Calculated properties

Within r2SCAN+SOC, a Vac_Hf^0 center in HfZrAsP (space group P-3m1, no. 164) (32-atom cell, from the pure elements) (remark: doubtful: it includes the strain energy of another functional's geometry) is found to have a ΔEf of 3.4 eV.

The (10-10) surface of Zn3S2Te (space group P63mc) (6.8 Å film) was studied in HSE03+SOC, where its electron affinity equals 3.8 eV.

Within PBEsol, Au substituting for Cu (site 1 of 2) in Sc4CoCu3 (space group P4/mmm) (1 in 12) (remark: doubtful) is found to have a total magnetic moment per cell of 1.408 μ_B.

Within r2SCAN, the K4PdAs2(0001) surface (space group R-3m, no. 166) (9.2 Å film) is found to have an average DOS within approximately ±0.2 eV of the Fermi level of 0.789 states/eV per atom.

the Ge3SeTe2(11-20) surface (space group P3m1, no. 156) (10.2 Å film) was studied in HSE06, where its electron affinity equals 4.0 eV.

Within rev-vdW-DF2, the (001) surface of La3Pt3P2 (space group Cmcm) (7.7 Å film) is found to have an average DOS within approximately ±0.2 eV of the Fermi level of 0.638 states/eV per atom.

Within HSE06, GeC (space group Cmc21, no. 36) is found to have a calculated band-gap energy of 2.9 eV.

Within PET-MAD-S 1.6 (machine-learned potential), HfZrTi2N4 (space group P4mm) is found to have a C44 of 103.1 GPa, a Hill-averaged Poisson ratio of 0.248, a longitudinal acoustic velocity (polycrystalline average) of 7.122 km s⁻¹, a transverse sound velocity vt of the polycrystalline aggregate of 4.121 km s⁻¹ and a ΘD (elastic) of 614.8 K.